Computed values

| crystal | space group | case | method | remark | result |
|---|---|---|---|---|---|
| CdSnBi2 | Fm-3m | - | r²SCAN+rVV10 | - | absorption of a small sphere in water (400 to 700 nm) 5.9 μm²/μm³; absorption of a small sphere in water (700 to 1350 nm) 3.0 μm²/μm³ |
| Dy2O2Te | I4/mmm | - | r²SCAN shifted to the HSE06 gap | - | refractive index at long wavelengths 2.51; electronic permittivity 6.32; refractive index at 589 nm 2.69; birefringence at long wavelengths 0.249; birefringence at 589 nm 0.355; onset of direct absorption at 1 per μm 2.96 eV |
| Sc2Pt9Zn | P4/mmm | - | DFT-r2SCAN | - | mean interband ε2 from 800 to 2500 nm 33 |
| Sc4Pd7Si2 | Pbam | - | DFT-r2SCAN | - | electrons per atom (filled shells, Sc 3d) 1.7; band centre from the Fermi level (filled shells, Sc 3d) -2.43 eV; electrons per atom (filled shells, Pd 4d) 9.3; band centre from the Fermi level (filled shells, Pd 4d) -3.64 eV; electrons per atom (filled shells, Si 3p) 3.1; band centre from the Fermi level (filled shells, Si 3p) -3.76 eV |
| SrIr2In9 | P6/mmm | - | DFT-r2SCAN | - | reflectance (450 nm) 60 %; reflectance (550 nm) 62 %; reflectance (633 nm) 62 %; reflectance (650 nm) 63 % |
| TiCoIrIn | F-43m | 193Ir Mössbauer spectrum | DFT-r2SCAN | - | isomer shift against Ir metal (Ir) 0.50 mm/s |
| C14H14IMnO6 | P21 | - | r²SCAN+rVV10 | - | energy above hull 298 meV/atom; cohesive energy 4.83 eV/atom; density 1.98 g/cm³; formation energy with spin-orbit coupling -0.310 eV/atom |
| BaIr2BP | I4mm | - | DFT-r2SCAN | metallic, and in good metals electrons carry most of the heat | electronic thermal conductivity by Wiedemann Franz at 300 K 22 W/(m K); bulk over shear modulus 1.67; longitudinal sound speed 4.42 km/s; transverse sound speed 2.55 km/s; mean sound speed 2.83 km/s; Debye temperature 318 K; minimum lattice thermal conductivity 0.75 W/(m K) |